Simulation summary

1. OH-terminated α-cristobalite SiO2(101) with 4.9 single Si-OH groups per nm², band of the bend of OH bonded to Si (mixed with the Si-O stretch of OH bonded to Si; motion of the slab's own bonds; 3 modes per cell) at the reacting site before the step O-H* + Hf(OiPr)4 → O-Hf(OiPr)3* + iPrOH, 1.6 nm² cell: r2SCAN+rVV10 contribution of the assigned motion to the band 60 %
2. Si(100)-(2×1) with the dangling bond of each dimer atom saturated by H, band of the bend of CH bonded to two C and Hf (mixed with the C-C stretch of CH bonded to two C and Hf; the highest in wavenumber of 6 such; one mode per cell) at the reacting site after the step Si-H* + Hf(MeCp)2Me(OMe) → Si-Hf(MeCp)2(OMe)* + CH4, 1.2 nm² cell: r2SCAN+rVV10 (remark: the product may have lower forms) contribution of the assigned motion to the band 48 %